| Formula | Case | Functional | Result |
|---|---|---|---|
| aqueous [Au(NH3)2(H2O)2]³⁺ | square planar, singlet | ωB97M-V/SMD//B3LYP-D4 with no outer waters | q_IAO(Au) 1.49 e; IAO group charge q(NH₃), mean per ammine ligand 0.48 e; mean IAO charge of the aqua ligands 0.27 e; q_IAO(most positive H) 0.474 e |
| Au(C₆H₅N₃)(OH)(H₂O)₂²⁺ (aq) | square planar, singlet, ligand bound by 1 ring N, protonated at ring N; ligand, in any protonation state: benzotriazole | ωB97M-V/SMD//B3LYP-D4 with no outer waters | q_IAO(Au) 1.50 e; intrinsic atomic orbital charge on the benzotriazole ligand 0.42 e; mean IAO charge of the aqua ligands 0.25 e; partial charge on the hydroxide ligand from intrinsic atomic orbital analysis -0.41 e; q_IAO(most positive H) 0.469 e |
| [AuBr₃(H₂O)]⁰(aq) | singlet with a square-planar ligand arrangement | ωB97M-V/SMD//B3LYP-D4 with no outer waters | q_IAO(Au) 1.05 e; ⟨q_IAO⟩ of the Br ligands -0.41 e; OH2 ligand group charge from intrinsic atomic orbital analysis 0.19 e; q_IAO(most positive H) 0.454 e |
| [Au(OH)₄]⁻(aq) | singlet with a square-planar ligand arrangement | ωB97M-V/SMD//B3LYP-D4 with no outer waters | q_IAO(Au) 1.44 e; average IAO charge per hydroxide ligand -0.61 e; q_IAO(most positive H) 0.387 e |